Calculated properties

According to PBEsol+DMFT, Ru2Ir2Co [R3m] (remark: doubtful: differences from other cells or methods may come from unequal k-meshes, smearings or other settings) has a m*/m_band of 1.466.